HSE06 on r2SCAN geometries gives a Ga atom (bonded to 4 O; 3.39 Å from the defect) at interstitial H (charge -1; as a hydroxyl; nearest metals Ga at 2.4 Å, Ga at 2.5 Å, Ga at 2.6 Å, Ga at 2.8 Å and Zn at 3.0 Å) in amorphous oxide of Ga and Zn in the atomic ratio 2:1 (remark: such values missed their lab check; a learned potential made the glass; metals trap two of the electrons; includes a lasting rearrangement of the glass) a ⁷¹Ga QCC (C_Q) of 12.3 MHz.

LAK on r2SCAN geometries gives a Ga atom (with a share of the trapped electrons; neighbours O at 1.85, 1.89 and 1.92 Å; nearest metal Ga at 2.49 Å; 1.52 Å from the defect) at an O vacancy (charge 0; the missing O was bonded to 3 Ga; nearest metals Ga at 1.5 Å, Ga at 1.5 Å, Ga at 2.0 Å, Ga at 3.2 Å and Zn at 3.3 Å) in amorphous Ga-Zn oxide (Ga:Zn = 5:1) (remark: such values missed their lab check; a learned potential made the glass; the sign means little, as η is near 1) a ⁷¹Ga QCC (C_Q) of -18.4 MHz and a η_Q of 0.94.

DFT (r2SCAN) gives a Ga atom (bonded to 4 O; 3.84 Å from the defect) at an O vacancy (charge +2; the missing O was bonded to 1 In and 2 Ga; nearest metals Ga at 2.1 Å, Ga at 2.4 Å, In at 2.5 Å, Ga at 3.6 Å and Ga at 3.6 Å) in amorphous In-Ga oxide (In:Ga = 1:5) (remark: such values missed their lab check; a learned potential made the glass; includes a lasting rearrangement of the glass; the sign means little, as η is near 1) a ⁷¹Ga QCC (C_Q) of -15.5 MHz and a η_Q of 0.94.

LAK on r2SCAN geometries gives a Ga atom (bonded to 4 O; 1.76 Å from the defect) at an O vacancy (charge +2; the missing O was bonded to 3 Ga; nearest metals Ga at 1.7 Å, Ga at 2.0 Å, Ga at 2.8 Å, Ga at 3.3 Å and Ga at 3.3 Å) in Ga₂O₃ with an amorphous structure (remark: such values missed their lab check; a learned potential made the glass; includes a lasting rearrangement of the glass; the sign means little, as η is near 1) a ⁷¹Ga QCC (C_Q) of 15.1 MHz.

LAK on r2SCAN geometries gives a Ga atom (bonded to 5 O; 3.78 Å from the defect) at interstitial H (charge -1; as H on metal; nearest metals Ga at 1.6 Å, In at 2.5 Å, Ga at 2.7 Å, Ga at 2.8 Å and In at 3.5 Å) in amorphous oxide of In and Ga in the atomic ratio 1:2 (remark: such values missed their lab check; a learned potential made the glass; usually not the lowest form at this charge; includes a lasting rearrangement of the glass) a ⁷¹Ga QCC (C_Q) of 13.2 MHz.